First-principles data

We ran r²SCAN on ScRh3Sn2 [No. 164] and found that its heat of formation is -0.73 eV/atom.
When Y2NI3 [No. 12] is calculated with r²SCAN+rVV10, the heat of formation is -1.72 eV/atom.